Simulation summary

* an isolated pair of neutral O and P atoms, lowest electronic state found, relative to the separate atoms: scalar-relativistic PBE0 (remark: not checked against measurements) interaction energy at a separation of 0.8 Å 67.98 eV, interaction energy at a separation of 0.9 Å 34.24 eV, interaction energy at a separation of 1 Å 14.78 eV, interaction energy at a separation of 1.1 Å 3.912 eV, interaction energy at a separation of 1.2 Å -1.892 eV, interaction energy at a separation of 1.3 Å -4.739 eV